Simulation summary

amorphous Al2O3 with an unpassivated surface, ligand transfer O* + BBr3 → O-BBr2* + Br*, which hands Br to a top Al atom (originally bonded to 3 O), 1.11 nm² cell
functional: r²SCAN+rVV10
remark: one patch of a glass that a learned potential made
ΔZPE of adsorption before reaction: 0.03 eV
zero-point contribution to the reaction energy, referenced to the separated reactants and taken to the product: 0.04 eV

fluorinated anatase TiO2(001) slab, terminal F density 4.7 nm⁻², etch step HBr(g) → Br (on 1 Ti) + H (on 1 O), with the surface's Ti-F formed (HBr splitting its H-Br bond, starting over Ti and O), 1.28 nm² cell
functional: r²SCAN+rVV10
ΔZPE of adsorption before reaction: 0.03 eV
zero-point contribution to the reaction energy, referenced to the separated reactants and taken to the product: 0.12 eV

bare TiN(100), reaction Ta(NMe2)5 → Ta(NMe2)4* + NMe2* (dissociative adsorption), 1.16 nm² cell
functional: r²SCAN+rVV10
zero-point correction to E_ads before reaction: -0.04 eV

(10-10) face of AlN with no preadsorbed species, etch step NF3(g) → 3 F (each on 1 Al) + N (on 1 Al and 1 N), with the surface's Al-N formed, and Al-N, Al-N and Al-N parted (NF3 breaking its N-F bond), 0.93 nm² cell
functional: r²SCAN+rVV10
remark: crowded by its periodic images
ΔZPE for reactant adsorption: 0.04 eV
vibrational zero-point correction to the product energy with respect to the infinitely separated reactants: -0.02 eV

(111)-oriented Cu2O with a clean surface, etch step COF2(g) → COF (on 1 Cu and 1 O) + F (on 2 Cu), with the surface's Cu-Cu formed, and Cu-Cu, Cu-Cu, Cu-O and Cu-O parted (COF2 breaking its C-F bond), 1.24 nm² cell
functional: r²SCAN+rVV10
remark: the adsorbed state is a chemically bound adduct; the path starts from an adduct; the reference surface relaxed to a lower form; the surface is metastable, as it has a lower form
ΔZPE of adsorption before reaction: 0.02 eV

MgF2(110), ligand transfer F* + TiCl4 → Cl* + TiFCl3, which hands Cl to a top Mg atom (originally bonded to 5 F), 1.58 nm² cell
functional: r²SCAN+rVV10
ΔZPE of adsorption before reaction: -0.01 eV

bixbyite In2O3(111) with a bridging hydroxyl coverage of 3.4 OH/nm², reaction OH* + H2O2 → OOH* + H2O (surface group's replacement), 1.78 nm² cell
functional: r²SCAN+rVV10
zero-point correction to E_ads before reaction: 0.08 eV
zero-point correction to ΔE_rxn, from the separated reactants to the separated products: -0.03 eV

amorphous HfO2 with 6.7 OH per nm², reaction O-H* + Zr(NMe2)4 → O-Zr(NMe2)3* + HNMe2 (first ligand exchange), 1.19 nm² cell
functional: r²SCAN+rVV10
remark: one patch of a glass that a learned potential made
zero-point correction to E_ads before reaction: 0.03 eV
zero-point correction to ΔE_rxn, from the separated reactants to the separated products: 0.04 eV

α-cristobalite SiO2(101) with 4.9 single silanols per nm², reaction O-InEt2* + NH3 → O-InEt(NH2)* + C2H6 (co-reactant's ligand exchange; following O-H* + InEt3 → O-InEt2* + C2H6; the grafted In is bonded to one O and one OH of the surface), 1.63 nm² cell
functional: r²SCAN+rVV10
remark: includes a rearrangement of the surface
zero-point correction to the adsorption energy of the unreacted molecule: 0.11 eV

clean (10-10)-oriented slab of wurtzite ZnO, ligand transfer O* + TaF5 → O-TaF4* + F*, which hands F to a top Zn atom (originally bonded to 3 O), 1.34 nm² cell
functional: r²SCAN+rVV10
ΔZPE of adsorption before reaction: 0.03 eV
zero-point contribution to the reaction energy, referenced to the separated reactants and taken to the product: 0.02 eV

AlAs (110) surface, otherwise clean, reaction H2(g) + Cl* → H* + HCl(g) (exchange with a surface group; the molecule's H atom bonds to the surface group's Cl atom, and the rest of the molecule stays on the surface) at a surface Al atom, a neighbouring As bears H, 1.36 nm² cell
functional: r²SCAN+rVV10
zero-point correction to E_ads before reaction: 0.08 eV
zero-point correction to ΔE_rxn, from the separated reactants to the separated products: 0.05 eV

Si(100)-(2×1), NH2 + H on every dimer, non-alternating (all NH2 on the same side of the dimer row), reaction N-H* + SiH2Cl2 → N-SiH2Cl* + HCl (first ligand exchange), 1.18 nm² cell
functional: r²SCAN+rVV10
zero-point correction to E_ads before reaction: 0.04 eV